amorphous TiO2, reaction Ti-O + H2O → Ti-OH + H-O of one molecule with one Ti-O bond, at one 2.02 Å bond picked as typical, with the attacked Ti bonded to 6 O, and the leaving O to 3 Ti at angles of 101° and 138° to the bond by r2SCAN+rVV10 (remark: barely checked against measurements; a learned potential made the glass; other bonds change too; probably about 0.2 eV too low, to judge by coupled cluster on molecules; the search is unsure in glasses with a metal; includes the molecule's move from another atom, where it may react more easily; the attacked bond doesn't fully break; a higher saddle may lie on the way) → activation barrier ΔE‡ referenced to the molecule's most stable precursor state at the bond 0.48 eV
clean ruthenium (0001) surface, reaction [C2F3O2]* + HfCp(NMe2)3 → NMe2* + [C2F3O2]Hf(C5H5)(NMe2)2* (HfCp(NMe2)3 = (cyclopentadienyl)tris(dimethylamido)hafnium) at a full inhibitor layer of CF3COOH (bound by CF3COOH → C2O2F3* + ½ H2; 6.3 per nm²), less one molecule per cell,, supercell area of 1.57 nm² by r2SCAN+rVV10 (remark: not checked against measurements; from a constrained structure, not a true saddle; the adsorbed precursor is ionized, so this holds only at about one per cell) → activation barrier from the adsorbed state 4.45 eV
α-cristobalite SiO2(101) with 4.9 single silanols per nm², reaction O-H* + SiMe3(NMe2) → O-SiMe3* + HNMe2 (first ligand exchange), 1.63 nm² cell by r2SCAN+rVV10 (remark: this method missed its lab check on barriers) → activation energy from the adsorbed state 0.62 eV, apparent activation energy (TS relative to the separated reactants) -0.40 eV, reverse activation barrier measured from the adsorbed final state 1.37 eV, overall energy barrier including desorption (largest rise from any state to a later one) 0.80 eV
Si(111) capped by a monolayer of F, one on each topmost Si, etch step (*Si)3SiF + Cl(g) → (*Si)2SiClF + *Si• (Cl• breaking the Si-Si back bond), cell area 1.15 nm² by r2SCAN+rVV10 (remark: this method missed its lab check on barriers; a barrierless path may exist; its electronic state is in doubt; semilocal DFT tends to lower or remove radicals' barriers; the saddle may be that of another motion) → energy barrier referenced to an intermediate 0.33 eV, barrier for the reverse step, starting from an intermediate 0.43 eV, overall barrier (largest rise from any state to a later one) 0.33 eV
hydrogen-covered germanium (110) surface, reaction GeH2(g) + H* → GeH3* (insertion in a surface bond) at a surface Ge atom, surface supercell of 1.36 nm² by HSE06-D3(BJ)//r2SCAN+rVV10 (remark: not checked against measurements) → activation energy from the adsorbed state 0.10 eV, apparent activation energy (TS relative to the separated reactants) -0.93 eV, reverse activation barrier Ea(rev) 1.46 eV
α-phase Al₂O₃(0001) surface after hydroxylation, with an areal density of bridging OH of 15.3 nm⁻², reaction O-H* + O-Si(SiCl3)Cl2* → (O)2Si(SiCl3)Cl* + HCl (later ligand exchange; following O-H* + Si2Cl6 → O-Si(SiCl3)Cl2* + HCl; the grafted Si is bonded to one O and two OH of the surface; SiCl3 = trichlorosilyl), surface supercell of 1.37 nm² by HSE06-D3(BJ)//r2SCAN+rVV10 (remark: r2SCAN+rVV10 missed its lab check on barriers; a lower path may exist; other bonds change too; the products lie above the transition state; the saddle covers only part of the step) → activation energy barrier (Ea) 0.45 eV, overall energy barrier including desorption (largest rise from any state to a later one) 0.99 eV
bare Mo(110), reaction pyrrole → NC4H4* + H* (by N-H scission), 1.12 nm² cell by r2SCAN+rVV10 (remark: this method missed its lab check on barriers) → activation barrier from the adsorbed state 0.92 eV, apparent barrier (transition state vs. separated reactants) -1.58 eV
amorphous Ta2O5 with 4.7 OH per nm², reaction C3H9Si* + H2O → C3H10OSi + H* at a full inhibitor layer of (dimethylamino)trimethylsilane (bound by SiMe3(NMe2) + H* → SiC3H9* + C2H7N; 3.9 per nm²), 1.27 nm² cell by optB88-vdW//r2SCAN+rVV10 (remark: r2SCAN+rVV10 missed its lab check on layers' densities and losses; a higher saddle may lie on the way; one patch of a glass that a learned potential made; the slab has a lower form) → activation barrier from the adsorbed state 1.78 eV, apparent barrier (transition state vs. separated reactants) 1.04 eV
otherwise H-covered Si(001)-2×1, reaction Si2H6(g) → SiH3* + SiH3* (dissociative adsorption; SiH3 goes to the As atom and SiH3 to the Si atom) at the two atoms of one dimer (bare Si and bare As), 2.36 nm² cell by RPBE//r2SCAN+rVV10 (remark: r2SCAN+rVV10 missed its lab check on barriers) → activation energy from the adsorbed state 0.50 eV, apparent activation energy (TS relative to the separated reactants) 0.79 eV, reverse activation barrier Ea(rev) 0.62 eV, overall energy barrier (largest rise from any state to a later one) 0.79 eV
clean (111) surface of bixbyite In₂O₃, ligand transfer O* + Hacac → O-H* + acac*, which hands acac to a top In atom (originally bonded to 5 O), cell area 1.78 nm² by RPBE//r2SCAN+rVV10 (remark: not checked against measurements) → activation energy from the adsorbed state 0.20 eV, energy of the transition state relative to the isolated reactants 0.43 eV, barrier height for the reverse reaction 0.32 eV, overall barrier (largest rise from any state to a later one) 0.43 eV
clean (100)-oriented TiN surface, reaction MoCl5 → MoCl5* (between the inhibitors) at a full inhibitor layer of methanethiol (bound by MeSH → CH3S* + ½ H2; 6.2 per nm²), supercell area of 1.78 nm² by rev-vdW-DF2//r2SCAN+rVV10 (remark: not checked against measurements; its electronic state is in doubt; the adsorbed precursor is ionized, so this holds only at about one per cell; the top may be a constrained point on the way into the layer) → activation barrier from the adsorbed state 0.35 eV
otherwise saturated H/Si(001)-(2×1) surface, reaction F* + H* → HF(g) (recombinative desorption) at the two atoms of one dimer (Si-F and Ge-H), simulation cell of area 2.36 nm² by HSE06-D3(BJ)//r2SCAN+rVV10 with a ωB97M-V cluster correction (remark: r2SCAN+rVV10 missed its lab check on barriers) → reaction barrier 2.64 eV, E(TS) − E(adsorbed products) 0.09 eV, overall energy barrier including desorption (largest rise from any state to a subsequent one) 2.90 eV
amorphous WO3 with 4.1 OH per nm² (a model of tungsten's native oxide), carrying the product of O-H* + Ru(EtCp)2 → O-Ru(EtCp)* + EtCpH, reaction Ru(EtCp)* + H2 → RuH(EtCp)* + H* (with that H on an atom that held the fragment), supercell area of 1.46 nm² by HSE06-D3(BJ)//r2SCAN+rVV10 (remark: not checked against measurements; its electronic state is in doubt; may be too low, as electrons probably enter the slab's coarsely sampled conduction band; one patch of a glass that a learned potential made) → activation barrier from the adsorbed state 1.46 eV, apparent barrier (transition state vs. separated reactants) 1.00 eV, ΔE_rxn (separated reactants → adsorbed products) 0.26 eV
model of the native oxide film on cobalt, wurtzite CoO(0001) with bridging OH at a surface density of 5.7 nm⁻², reaction O-H* + MoO2Cl2 → O-MoO2Cl* + HCl, supercell area of 1.40 nm² by HSE06-D3(BJ)//r2SCAN+rVV10 (remark: r2SCAN+rVV10 missed its lab check on barriers; a lower path may exist; a structure isn't fully relaxed; includes a rearrangement of the surface; other bonds change too) → activation barrier from the adsorbed state 1.56 eV
non-crystalline Si₃N₄ with 4.3 surface NH₂ and 4.3 surface NH per square nanometer, reaction N-H* + Si3H8 → N-SiH2(SiH3)* + SiH4, supercell area of 1.16 nm² by optB88-vdW//r2SCAN+rVV10 (remark: r2SCAN+rVV10 missed its lab check on barriers; its edge-sharing tetrahedra may be unusually reactive; one patch of a glass that a learned potential made; other bonds change too; the saddle may be that of another motion; the slab has a lower form) → activation barrier from the adsorbed state 1.22 eV, apparent barrier (transition state vs. separated reactants) 0.51 eV
bare Cu(111), reaction C2H5S* → C2H5* + S* at a full inhibitor layer of ethanethiol (bound by EtSH → C2H5S* + ½ H2; 6.1 per nm²), 1.48 nm² cell by optB88-vdW//r2SCAN+rVV10 (remark: r2SCAN+rVV10 missed its lab check on layers' densities and losses; a higher saddle may lie on the way; a surface atom is also pulled from its site) → kinetic barrier 1.04 eV
clean tungsten (110) surface, reaction Mo(NtBu)2(NMe2)2 → Mo(NtBu)2(NMe2)* + NMe2* (Mo(NtBu)2(NMe2)2 = bis(tert-butylimido)bis(dimethylamido)molybdenum), supercell area of 1.48 nm² by rev-vdW-DF2//r2SCAN+rVV10 (remark: r2SCAN+rVV10 missed its lab check on barriers; a higher saddle may lie on the way; the saddle may be that of another motion) → activation barrier from the adsorbed state 0.08 eV, apparent barrier (transition state vs. separated reactants) -4.75 eV
hydroxylated monoclinic HfO₂(1̄11) surface with terminal and bridging OH densities of 2.3 and 2.3 nm⁻², respectively, reaction O-HfI3* + H2O → O-HfI2(OH)* + HI (co-reactant's ligand exchange; following O-H* + HfI4 → O-HfI3* + HI; the grafted Hf is bonded to two O and one OH of the surface), surface supercell of 1.31 nm² by ωB97M-V//r2SCAN+rVV10 (remark: r2SCAN+rVV10 missed its lab check on barriers; the barrier may be largely the molecule's release from another site) → activation energy from the adsorbed state 1.45 eV, apparent activation energy (TS relative to the separated reactants) -0.23 eV, reverse barrier relative to an intermediate state 0.26 eV, overall energy barrier including desorption (largest rise from any state to a later one) 1.87 eV
amorphous SiO₂ with one OH group per six Si atoms (Si₃₆O₇₅H₆ model), reaction Si-OH + NH3 → Si-NH2 + H2O of one molecule with one Si-OH bond, scissile bond 1.61 Å, one site picked for a low-lying TS, Si reaction center bound to 4 O, departing O bound to 1 H and 1 Si at 125° from the scissile bond by PBE0-D3(BJ) on r2SCAN+rVV10 geometries (remark: barely checked against measurements; the glass is a bond-switching model; other bonds change too; probably about 0.2 eV too low, to judge by coupled cluster on molecules; includes the molecule's move from another atom, where it may react more easily) → activation barrier ΔE‡ referenced to the molecule's most stable precursor state at the bond 1.27 eV
GaN(101̄0) clean surface, reaction GeH4(g) → GeH3* + H* (dissociative adsorption; GeH3 goes to the N atom and H to the Ga atom) at two bonded surface atoms (bare Ga and bare N), surface supercell of 1.32 nm² by ωB97M-V//r2SCAN+rVV10 (remark: r2SCAN+rVV10 missed its lab check on barriers) → activation energy from the adsorbed state 0.45 eV, apparent activation energy (TS relative to the separated reactants) -0.01 eV, reverse activation barrier Ea(rev) 2.08 eV, overall energy barrier (largest rise from any state to a later one) 0.45 eV
beta-ZrF₄ (100), ligand transfer F* + Si(CH3)4 → CH3* + SiF(CH3)3, which hands CH3 to a top Zr atom (originally bonded to 6 F), cell area 1.54 nm² by RPBE//r2SCAN+rVV10 (remark: r2SCAN+rVV10 missed its lab check on barriers; a lower path may exist) → activation energy from the adsorbed state 1.72 eV, energy of the transition state relative to the isolated reactants 2.21 eV, reverse reaction barrier with the products still adsorbed 1.07 eV, overall barrier including desorption (largest rise from any state to a later one) 2.21 eV
organosilicate glass (SiCOH) with 25% of the bridging O atoms replaced by CH₂ (Si₃₂C₁₆O₄₈H₃₂ supercell), reaction Si-O + HCl → Si-Cl + H-O of one molecule with one Si-O bond, at the bond site of the lowest-energy saddle point identified by PBE0-D3(BJ) on r2SCAN+rVV10 geometries (remark: barely checked against measurements; the glass is a bond-switching model; probably about 0.2 eV too low, to judge by coupled cluster on molecules; the attacked bond doesn't fully break) → activation barrier ΔE‡ referenced to the molecule's most stable precursor state at the bond 1.39 eV